Formula; Case; Functional; Result
antipolar orthorhombic HfO2 (space group Pbca) in which lanthanum substitutes for 3.12% of the cations and hydrogen for 1.56% of the anions; stress-free, one quasi-random Hf31LaO63H cell; r2SCAN+rVV10; "CN_eff(La) 7.0; mean bond length of lanthanum atoms 2.356 Å; CN_eff(Hf) 6.8; mean bond length of hafnium atoms 2.134 Å; CN_eff(O) 3.4; mean bond length of oxygen atoms 2.135 Å"
antipolar orthorhombic (Pbca) Hf0.5Zr0.5O2 with La on 6.25% of the cation sites and Cl on 3.12% of the anion sites; stress-free, one quasi-random Hf15Zr15La2O62Cl2 cell; r2SCAN+rVV10; "CN_eff(La) 7.0; mean bond length of lanthanum atoms 2.409 Å; CN_eff(Hf) 6.6; mean bond length of hafnium atoms 2.139 Å; CN_eff(Zr) 6.7; mean bond length of zirconium atoms 2.156 Å"